Computed values

compound	space group	case	method	result	experiment
wurtzite CdSe	P63mc	-1.5% strain applied along the [11-20] axis	optB86b-vdW	calculated lowest direct bandgap 0.431 eV	unstrained CdSe (hexagonal, P63mc): band gap 1.74 eV
GaInS2Te	Cc	-	PET-OMat-S (machine-learned potential)	heat of formation -0.5 eV/atom	-